Crystal; Theory; Remark; Adatom–Cu bond length (shortest) at the lowest-barrier diffusion transition state [angstrom]; Height above the topmost atom of the clean surface at the saddle point of the lowest-barrier hop [angstrom]; QTAIM (Bader) charge at the saddle point of the lowest-barrier hop [e]; Size of the adatom's Hirshfeld spin moment at the activated state of the easiest hop [μB]
isolated Cu adatom on Cu(100) with 0.25 ML of In substituted into the surface layer; r²SCAN+rVV10; the added element's arrangement is assumed; 2.22; 1.42; -0.03; 0.00